First-principles data

Formula & Symmetry & Functional & E$_{hull}$ [meV/atom] & Cohesive energy (E$_{coh}$) [eV/atom] & Density [g/cm^3] & SOC-corrected formation energy [eV/atom] \\
\hline
monoclinic CdSbO$_{2}$F & P2$_{1}$/m & r2SCAN+rVV10 & 11 & 3.90 & 6.22 & -1.746 \\